1. Ba₄Sr₆PdPt [Pmmn], 2 + 2 superlattice: r²SCAN average distance between Pt and its 6 nearest neighbours 3.017 angstrom
2. NbGeO4 [Cmmm], 1 + 1 superlattice: MACE-MPA-0 (machine-learned potential) Debye temperature from elastic constants 601.2 K
3. CeAgOS [P4/nmm]: MACE-MPA-0 (machine-learned potential) G_Hill 41.04 GPa, E_Hill 104.8 GPa, C11 142.4 GPa, C12 52.60 GPa, C13 55.54 GPa, C33 99.40 GPa
4. CuAgAl₂O₄ [R3̄m], 1 + 1 superlattice: SCAN+rVV10 (remark: doubtful) directionally averaged hole effective mass (harmonic mean) 8.949 m₀
5. tungsten(IV) oxide [Pnma]: HSE (remark: doubtful) calculated band-gap energy 0.57 eV
6. HfV₂P [Cmcm]: GGA-PBEsol density of states N(E) averaged over approximately E_F ± 0.4 eV 0.580 states/eV per atom
7. LaYZn₂As₂O₂ [P4mm], 1 + 1 superlattice: r²SCAN+rVV10 directionally averaged hole effective mass (harmonic mean) 0.349 m₀, median optical transition energy 4.426 eV
8. YLuBi₂O₈ [C2], 1 + 1 superlattice: HSE mass per unit volume 8.693 g/cc, mean nearest-neighbour distance 2.059 angstrom, a-axis length 7.245 angstrom, unit-cell parameter b 11.08 angstrom, lattice constant c 5.211 angstrom, β (conventional cell) 132.3 degrees